Calculated properties

| formula | system | method | remark | result |
|---|---|---|---|---|
| an O vacancy near the interface of orthorhombic HfO2(100) on amorphous SiO2 | 1.8 Å into the orthorhombic HfO2 from interface 2, at a site bonded to 3 Hf | HSE | one site in one model; not converged with the cell's size; this method missed its lab check | thermodynamic transition level (+2/+1) with respect to the valence band maximum of orthorhombic HfO2 3.92 eV; (+2/+1) transition level below the conduction band minimum of orthorhombic HfO2 2.11 eV; ε(+2/+1) − E_VBM, a-SiO2 4.33 eV; thermodynamic transition level (+2/+1), energy below the conduction band minimum of amorphous SiO2 3.14 eV; thermodynamic transition level (+1/0) with respect to the valence band maximum of orthorhombic HfO2 4.04 eV; (+1/0) transition level below the conduction band minimum of orthorhombic HfO2 1.99 eV |
| hydrogen interstitial near the interface between orthorhombic HfO2(100) and amorphous Al2O3 | host a-Al2O3, depth from interface 1: 0.2 Å, bonded neighbors: 1 O at q = +1, 2 Al at q = -1 | TASK | one site in one model; a metastable level in HSE06; the H stays a proton, with its electrons on the stack's own atoms; its depth differs with its charge; the same calculation in HSE06 missed its lab check | thermodynamic transition level (0/-1) with respect to the valence band maximum of orthorhombic HfO2 1.68 eV |